Computed values

When SrH₂PbO₂BrCl (Cm) ([100] axis strained by +3%, remaining dimensions unchanged) is calculated with MS0, the calculated direct band gap is 3.619 eV.

When Cd₆SeTe₅ (P4̄m2) (with the lattice vectors of Hg₆SeTe₅) is calculated with TASK, the calculated direct band gap is 1.897 eV.

We ran hybrid DFT (HSE06) on RbCsTe₂ (Pmc2₁) and found that its calculated direct band gap is 1.829 eV.

When alpha-CF₄ (external pressure of 2 GPa) is calculated with r2SCAN+D4, the calculated direct band gap is 10.95 eV.